Computed values

- H₂F₃⁻ attack on a SiF₃-OSi(OH)₃ cluster representing SiO₂ with Si–O bond rupture in aqueous medium, plus 3 explicit H2O, etchant conc. 1 M, proceeding associatively: ωB97M-V/SMD//B3LYP-D4 (remark: this method missed its lab check) free energy of the pre-reaction complex with respect to the isolated reactants at 25 °C 2.7 kJ mol⁻¹, Gibbs free energy change at 25 °C from the separated reactants to transition state 1 (Si-F bond-forming step) 11.0 kJ mol⁻¹, relative free energy ΔG of the adduct IM1 at 25 °C (separated reactants taken as zero) -24.7 kJ mol⁻¹, Gibbs free energy of TS2 (Si–F bond formation with H transfer) relative to the separated reactants at 25 °C -8.0 kJ mol⁻¹, Gibbs free energy change from the separated reactants to the second intermediate, an adduct, at 25 °C -29.1 kJ mol⁻¹, G_rel of the 3rd intermediate (adduct, T = 25 °C, zero at isolated reactants) -38.8 kJ mol⁻¹